Formula  Symmetry  Case  Method  Remark  Result
Rh2Si  Pnma  (102) surface, outer planes as cut: Rh/Si/Si2/Si at depths of 0.0/0.2/0.4/0.6 Å, axes: 5.5 × 3.9 × 7.4 Å  RPBE//rev-vdW-DF2  not checked against measurements  work function 4.70 eV
(111)-oriented FCC Ir surface with one O atom adsorbed at the same site in every primitive surface cell  -  primitive surface cell  LAK + Boltzmann transport  the same calculation in r2SCAN missed its lab check; the layer's order was imposed; the layer has no moiré or disorder to scatter from  diffuseness 1 - p of electron scattering (share of drift momentum lost, 0 if specular) 0.473; added resistivity times thickness per surface of a thick film 2.80 μΩ cm nm
peroxide-type STH defect (q = +2) in a-InGaZnO₄  -  on atoms within a few Å of an O site at the top of the valence band, originally bonded to Zn at 1.91 Å, In at 2.04 Å, In at 2.10 Å  HISS  a learned potential made the glass; not checked against measurements, and a related check on crystals missed; one site in one model  transition level below conduction band (+2/0) 2.04 eV; transition level above valence band (+2/0) 1.39 eV
the gas-phase dissociative electron attachment e⁻ + GeF(OH)2 → GeF(OH)⁻ + OH  -  -  r²SCAN-D4//ωB97X-D3(BJ)  not checked against measurements  thermochemical threshold energy at 0 K 1.59 eV
amorphous SiO₂ with 4.1 OH/nm²  -  reaction O-H* + SiHCl3 → O-SiHCl2* + HCl (first ligand exchange), 1.45 nm² cell  HSE06-D3(BJ)//r²SCAN+rVV10  not checked against measurements; one patch of a glass that a learned potential made  adsorption energy before reaction (negative if bound) -0.78 eV; reaction energy (from the separated reactants to the separated products) -0.29 eV; reaction energy (from the separated reactants to the separated products, at the best site found) -0.62 eV; reaction energy (from the separated reactants to the adsorbed products, before desorption) -0.66 eV; desorption energy of the gaseous product 0.36 eV
initial complex formed between IrF₆ and HI in the gas phase before protolytic cleavage to IrF₅I and HF  -  quartet  PW6B95-D3(BJ)//ωB97X-D3(BJ)  not checked against measurements; strong spin-orbit coupling is left out  enthalpy at 298 K relative to the separated reactants -7.8 kJ/mol
gaseous CHCCHCHCCH  -  -  PBE0-D3(BJ)  -  shortest C-H distance 1.060 Å; longest C-H distance 1.08 Å; shortest C-C distance 1.200 Å; longest C-C distance 1.41 Å
short-circuited NbN(111)/Ga₀.₆₇Sc₀.₃₃N(0001)/NbN(111) capacitor with a wurtzite film and N-terminated electrodes  -  8 cation planes thick, ordered alloy with zigzag chains of the rarer cation, rock-salt NbN strained to fit the film, abrupt single-domain model  HSE06 band edges on the r²SCAN+rVV10 line-up  this method missed its lab check; the electrode is strained by up to 6.2%; an electrode reconstructed  electron barrier (interface that the polarization points away from) 2.31 eV; electron barrier (interface that the polarization points toward) 1.77 eV; hole barrier (interface that the polarization points away from) 1.99 eV; hole barrier (interface that the polarization points toward) 2.52 eV